First-principles data

r2SCAN run on a-InGaZnO4 cooled at a rate of 270 × 10¹² K/s, Ga atom (with a share of the trapped electrons; neighbours O at 1.86, 1.87 and 1.95 Å; nearest metal Zn at 2.64 Å; 1.52 Å from the defect) at an O vacancy (charge 0; the missing O was bonded to 1 In, 2 Ga and 1 Zn; nearest metals Ga at 1.5 Å, Zn at 1.7 Å, Ga at 2.4 Å, In at 2.5 Å and In at 3.5 Å) (remark: a learned potential made the glass) finished: defect-induced increase in the s-electron population of the atom's sphere = 0.10
r²SCAN+rVV10 run on H-terminated GaN(0001) apart from the reaction site, reaction Ga(CH3)3(g) + NH2* → NH(Ga(CH3)2)* + CH4(g) (exchange with a surface group; the two bonds swap partners) at a surface Ga atom, 0.75 ML H coverage, H on an adjacent Ga, 1.05 nm² surface cell (remark: not checked against measurements; other bonds change too; the surface rearranged as it relaxed) finished: overall reaction energy, from separated reactants to separated products = -1.00 eV, E_rxn with the gaseous product still adsorbed, relative to the separated reactants = -1.14 eV, ΔE_des of the gaseous product = 0.14 eV
ωB97M-V//r²SCAN+rVV10 run on ZrF4(s) [C2/c], etch reaction ZrF4(s) + 2 Hdmae(g) → ZrF2(dmae)2(g) + 2 HF(g) (dmae = 2-dimethylaminoethoxide) (remark: only r2SCAN+rVV10 has a lab check's verdict) finished: ΔE_overall per atom removed = 2.27 eV
LDA run on gallium- and lutetium-codoped wurtzite AlN, with 12.5% and 12.5% of cation sites occupied, respectively, unstressed, disorder represented by a single Al36Ga6Lu6N48 quasirandom cell (remark: not checked against measurements) finished: lattice parameter a = 3.168 angstrom, c-axis lattice constant = 5.034 angstrom
r²SCAN on r²SCAN+rVV10 geometries run on uncovered (111) face of copper, intact adsorbed MeNH2, adsorbed at an areal density of 1.14/nm² finished: work function of the adsorbate-covered surface = 3.78 eV
PBE0-D3(BJ) on r²SCAN+rVV10 geometries run on porous organosilicate glass (SiCOH) with two methyl groups to three Si (modelled as Si27C18O45H54), one H2 molecule, at one cell's bottleneck, centred 1.94 Å from the nearest atom of the undisturbed glass, closest contact H to H 2.32 Å (remark: not checked against measurements; the glass is a bond-switching model; one of the path's saddles is unconfirmed, so the barrier may be too low) finished: bottleneck energy of the easiest permeation path through the glass, relative to the permeant in vacuum = -0.02 eV, diffusion barrier (highest point on the lowest-barrier path through the glass, relative to the lowest-energy site) = 0.08 eV
r²SCAN ΔSCF on r²SCAN+rVV10 geometries run on Si0.5Ge0.5(100)(2×1) surface with one hydrogen atom bonded to each end of every dimer, Cl atom (bonded to Ge of the surface) of reacted SOCl2 (split into ClOS (on Si) and Cl (on Ge)), adsorbed at an areal density of 0.82/nm² (remark: not checked against measurements; one random arrangement of the alloy; other products may be lower) finished: Cl 2p3/2 BE shift (reference: Cl attached to S in SOCl2 vapor) = -3.11 eV, Cl 2p3/2 CLS in the initial-state approximation, relative to Cl bonded to S in isolated SOCl2 molecules = -1.30 eV, screening term in ΔE_B(Cl 2p3/2) relative to S-bound Cl in SOCl2(g) = -1.81 eV
RPBE//r²SCAN+rVV10 run on Ge(100) (2×1) dimer surface, one SH and one H per dimer, SH on the same-side atom of successive dimers, reaction S-H* + HfCl4 → S-HfCl3* + HCl (first ligand exchange), 1.28 nm² simulation cell (remark: not checked against measurements) finished: ΔE_ads before reaction (negative if bound) = 0.36 eV, overall reaction energy, from separated reactants to separated products = 0.72 eV, overall reaction energy at the best site found, separated reactants to separated products = 1.17 eV, E_rxn with the gaseous product still adsorbed, relative to the separated reactants = 0.94 eV, ΔE_des of the gaseous product = -0.22 eV
B2GP-PLYP-D3(BJ)//ωB97X-D3(BJ) run on the gas-phase dissociative electron attachment e⁻ + SiH(vinyl) → Si(vinyl)⁻ + H (remark: not checked against measurements) finished: thermochemical threshold E_th(0 K) = 2.13 eV
ωB97M-V//ωB97X-D3(BJ) run on electron-impact ion-pair formation from gas-phase TiF4(NH3) producing TiF4⁻ and NH3⁺ (remark: not checked against measurements) finished: thermochemical threshold E_th(0 K) = 9.11 eV
r2SCAN run on nonpolar orthorhombic Pbcn HfO2 co-doped with 3.12 cat.% La and 3.12 cat.% Al and charge-compensated by vacancies on 1.56% of the oxygen sites, unstressed, disorder represented by a single Hf30LaAlO63 quasirandom cell (remark: not checked against measurements) finished: energy difference from the polar Pca2_1 phase, E − E(Pca2_1) = 26.0 meV per formula unit
r2SCAN run on amorphous indium gallium zinc oxide with an atomic ratio of In:Ga:Zn = 1:3:2, O atom (bonded to 1 In and 2 Ga; 1.74 Å from the defect) at interstitial H (charge -1; as a hydroxyl; nearest metals Zn at 2.4 Å, In at 2.7 Å, In at 2.8 Å, Ga at 2.8 Å and Ga at 3.0 Å) (remark: such values missed their lab check; a learned potential made the glass; it may ionize in a larger cell; metals trap two of the electrons, and in HSE06 such forms are almost never as stable as charge +1; the sign means little, as η is near 1) finished: C_Q (e²qQ/h) of ¹⁷O = -3.58 MHz, η_Q = 0.97
ωB97M-V//PBE0-D3(BJ) run on gas-phase reaction [ScCl3]2 → 2 ScCl3 (remark: not checked against measurements) finished: 298 K dissociation enthalpy = 196.9 kJ/mol, Gibbs free energy change of the reaction at 298 K and 1 bar = 146 kJ/mol, Gibbs free energy change of the reaction at 500 K and 1 bar = 109 kJ/mol, Gibbs free energy change of the reaction at 700 K and 1 bar = 72 kJ/mol
a collision-limit estimate on PBE0-D3(BJ) with Lindemann falloff run on gas-phase reaction Co(CH2CHCH2)(CO)3 → Co(CO)3 + CH2CHCH2 (remark: not checked against measurements) finished: log10(k_max / s⁻¹) at 300 °C in 100 Pa N2, with k_max an upper bound on the rate constant = 1.3
r²SCAN-D4//ωB97X-D3(BJ) run on gas-phase ion-pair formation e⁻ + Ti(NEtMe) → Ti⁻ + NEtMe⁺ (rearranged) + e⁻ (remark: not checked against measurements; a ground state's spin is unsure) finished: thermochemical threshold E_th(0 K) = 7.99 eV
PBE0-D3(BJ)//ωB97X-D3(BJ) run on the gas-phase dissociative electron attachment e⁻ + SiEt3 → SiEt2 + C2H5⁻ (remark: not checked against measurements) finished: thermochemical threshold E_th(0 K) = 3.01 eV